DFT results

Within DFT (r2SCAN), the rock-salt neptunium monotelluride(110) surface (6.5 Å film) (remark: doubtful) is found to have a spin polarization P close to the Fermi level of 48.34 %.

Within DFT (r2SCAN), the (100) face of Ag-Zn compound Ag₄Zn₅ [I4/mmm] (8.2 Å film) is found to have a specific surface energy of 1.05 J m-2.